Computed values

According to PBE-D4, SiGeO4-STF at T = 365 K and P = 6 bar (binary Cl2/N2, feed y_Cl2 = 5%, p_des = 0.02 bar) has a working capacity of 0.527 mmol/g.